First-principles data

Task: estimate the DFT-r2SCAN result for W4PdGaS8 (space group F-43m, No. 216).
Answer: isotropic aggregate VP 4.566 km/s, transverse elastic wave velocity in the polycrystal 1.705 km/s and elastic Debye temperature θD 218.9 K

Task: estimate the RPA@PBEsol result for MnWC2 (space group P63/mmc, No. 194) (remark: doubtful: it includes the strain energy of another functional's geometry).
Answer: E_f 0.05 eV/atom

Q: What does HISS give for Sr2Pd2Ag (space group C2/c)?
A: The density of states within about 0.2 eV of the Fermi energy is 0.266 states/eV per atom and the total-energy difference E − E_Immm is 9.73 meV atom⁻¹.

Task: estimate the EAM (force field) result for CoCu5Ni2 (space group I4/mmm, No. 139).
Answer: average volume per atom 11.5 Å³ per atom

Task: estimate the DFT-HSE06 result for MnRh (space group Pm-3m, No. 221) (uud state).
Answer: theoretical VBM–CBM gap 0.00 eV

Task: estimate the DFT-r2SCAN result for ZrPt6Al (space group P4/mmm, No. 123).
Answer: density of states within about 0.2 eV of the Fermi energy 0.479 states/eV per atom, shear modulus (VRH average) 94.32 GPa, VRH-averaged elastic modulus E 250.5 GPa, elastic stiffness coefficient c11 331.4 GPa, elastic stiffness coefficient c12 193.5 GPa and elastic stiffness coefficient c13 199.1 GPa

Task: estimate the DFT-PBEsol result for K3SiCl7 (space group P4/mbm).
Answer: average volume per atom 26.4 Å³ per atom

Q: What does SCAN0 give for FrMnBi (space group P4/nmm, No. 129) (fixed FrMnSb cell)?
A: The magnetic moment is 0.00 μB per atom.

Task: estimate the evGW0@PBEsol result for Rb2Ag2HfO4 (space group C222, No. 21).
Answer: theoretical VBM–CBM gap 2.37 eV

Task: estimate the DFT-PBEsol result for SrYMg4Co2 (space group Amm2, No. 38).
Answer: E_f 0.07 eV/atom

Task: estimate the DFT-HSE06 result for GaB3NPAs2 (space group Cm, No. 8) (remark: doubtful: it includes the strain energy of another functional's geometry).
Answer: E_f -0.07 eV/atom

Task: estimate the rSCAN result for NbRh2Zn (space group I4/mmm, No. 139) (+5.4% shear deformation between [001] and [110]).
Answer: theoretical VBM–CBM gap 0.00 eV

Q: What does HSE06+D3(BJ) give for C24H20O4 (space group P21/c) (at 2 GPa)?
A: The theoretical lowest direct band-gap energy E_dir is 0.760 eV.

Q: What does DFT-r2SCAN give for Ca2PH (space group P4/nmm, No. 129)?
A: The E_f is -1.06 eV/atom.

Task: estimate the PET-OMAD-S+D3(BJ) (machine-learned potential) result for Ag2MgI4 (space group Cmmm, No. 65).
Answer: lowest ω_opt(Γ) (< 0 if imaginary) 25.57 cm⁻¹

Q: What does TM give for Cs3OsO4 (space group I4/mmm, No. 139)?
A: The magnetic moment is 0.12 μB per atom.